Calculated properties

Crystal & Space group & Case & Theory & Thickness needed to block 193 nm light to OD 3 [nm] & Film RI at 193 nm & Film extinction coefficient at 193 nm \\
\hline
Hf$_{18}$Rh$_2$Bi$_7$ & No. 189 & gap: HSE06 & r²SCAN, with independent particles & 45 & 1.85 & 2.35 \\
Co$_3$PtGa$_5$ & No. 160 & gap: HSE06 & r²SCAN, with independent particles & 44 & 2.10 & 2.37 \\
tungstia & No. 167 & gap: HSE06 & r²SCAN with the gap of HSE06, with independent particles & 54 & 1.48 & 2.04 \\
Au$_3$Si$_4$P$_4$H & No. 160 & gap: HSE06 & r²SCAN with the gap of HSE06, with independent particles & 45 & 1.90 & 2.36 \\
CaRu$_4$B$_4$ & No. 86 & gap: HSE06 & PBEsol, with independent particles & 54 & 1.65 & 1.99 \\
Nb$_{15}$Si$_4$N$_{21}$ & No. 187 & gap: HSE06 & r²SCAN, with independent particles & 59 & 2.60 & 1.73 \\
BaIr3Al4 & P4/mmm & gap: HSE06 & r²SCAN, with independent particles & 93 & 1.22 & 1.19 \\
IrPdIn$_2$ & No. 123 & gap: HSE06 & r²SCAN, with independent particles & 47 & 1.97 & 2.24 \\
ZnIn22SnO32 & P-42m & gap: HSE06 & r²SCAN+rVV10, with independent particles & 155 & 2.11 & 0.68 \\
SrAg$_2$SiSe$_4$ & No. 23 & gap: HSE06 & r²SCAN with the gap of HSE06, with independent particles & 59 & 2.28 & 1.76 \\
Cu$_2$Pd$_3$O$_8$ & No. 12 & gap: HSE06 & r²SCAN+U with the gap of HSE06, with independent particles & 55 & 1.58 & 1.98 \\